Computed values

| Crystal | Space group | Functional | Shear modulus (Hill average) [GPa] | Young's modulus (Hill average) [GPa] | Elastic constant C11 [GPa] | Elastic constant C12 [GPa] | Elastic constant C13 [GPa] | Elastic constant C33 [GPa] |
|---|---|---|---|---|---|---|---|---|
| Bi2AuCuSr4 | P4/mmm | optB88-vdW | 21.20 | 53.30 | 64.02 | 30.13 | 15.87 | 76.93 |